First-principles data

gaseous SiMe2Cl2, name: dichlorodimethylsilane / ωB97M-V//ωB97X-D3(BJ) (remark: the ion is at best metastable) / Si-centred 3p character of the orbital holding the additional electron in the structurally relaxed anion 40 % / Cl-centred 3p character of the orbital holding the additional electron in the structurally relaxed anion 26 % / Si-centred 3s character of the orbital holding the additional electron in the structurally relaxed anion 20 % / fraction of the relaxed anion's excess-electron orbital outside the occupied free-atom shells 4 % / root-mean-square radius of the excess electron's orbital at the optimized anion geometry 2.1 Å
aqueous half-reaction [MoOF4(H2O)]⁻ + H⁺ + e⁻ ⇌ [MoF4(OH)(H2O)]⁻ / PBE0-D3(BJ)/SMD//B3LYP-D4 with no outer waters (remark: the same calculation in ωB97M-V/SMD missed its lab check; the method's mean absolute error on like measurements is 0.38 V) / standard-state reduction potential referenced to SHE -0.42 V